Computed values

1. sapphire (aluminum oxide), Rh interstitial defect, charge 0, spin 1/2, about C1 symmetry, nucleus: Al with 6 O at 1.85 to 1.97 Å, 3.99 Å from the atom with the most spin: DD-PBE0 on HSE06 geometries quadrupole coupling eQVzz/h of ²⁷Al 1.84 MHz, net spin on the atom (in its Voronoi cell) 0.005 electrons
2. 2H-aluminum nitride, substitutional Zr on the Al site next to substitutional C on the N site, charge -1, spin 1/2, about Cs symmetry, nucleus: Al with 4 N at 1.86 to 1.91 Å, 3.01 Å from the atom with the most spin: r2SCAN on HSE06 geometries quadrupole coupling eQVzz/h of ²⁷Al -2.07 MHz, net spin on the atom (in its Voronoi cell) 0.018 electrons